First-principles data

tetragonal lead titanium oxide, beryllium-on-lead substitution by hybrid DFT (HSE06) → distance from the Be atom to its nearest neighbour, O (charge 0) 1.58 Å, displacement of the Be atom from the lattice site (charge 0) 1.41 Å